half-Heusler PtTiGe (space group No. 216) by DFT-r2SCAN -> V/N 17.5 Å^3/atom
La2SeI4 (space group No. 12) by r2SCAN+rVV10 -> V/N 35.0 Å^3/atom
Cd4KAs3 (space group No. 166) by DFT-HSE06 -> calculated band gap Eg 0.08 eV
Sr3BiMn3N3 (space group Fmmm) by DFT-r2SCAN -> mass density 5.85 g cm⁻³, energy relative to the most stable decomposition products 160 meV per atom, cohesive energy 3.84 eV atom⁻¹
LiRbO (space group No. 62) by DFT-HSE06 -> E_form -1.38 eV atom⁻¹
beta-SbO2 (space group C2/c) by AFQMC on cohesion (against r2SCAN+rVV10) -> AFQMC correction to E_coh -0.15 eV atom⁻¹
NiLaGe (space group No. 62) by DFT-r2SCAN -> shear modulus 41 GPa, E-modulus 105 GPa
Rb3CoF6 (rubidium hexafluorocobaltate(III)) (space group No. 14) by r2SCAN+U -> V/N 18.3 Å^3/atom
ordered Hf0.5Zr0.5O2 (space group No. 4) by DFT-HSE06 -> V/N 11.2 Å^3/atom
Ti2SiO5 (space group No. 141) by r2SCAN+U -> E_form -3.16 eV atom⁻¹
Sc2OsTl (space group Fm-3m) by DFT-r2SCAN -> net spin moment 0.00 μB per atom
BiIrGd (space group No. 62) by DFT-r2SCAN -> E_form -0.66 eV atom⁻¹
PbLiF3 (space group No. 221) by DFT-HSE06 -> calculated smallest direct gap 5.27 eV
AuAgKP3 (space group No. 9) by r2SCAN+rVV10 -> shear modulus 20 GPa, E-modulus 55 GPa
Gd2H4Te (space group R-3m) by DFT-r2SCAN -> V/N 14.3 Å^3/atom
Tl3BO3 (space group P63/m) by TASK -> calculated band gap Eg 2.72 eV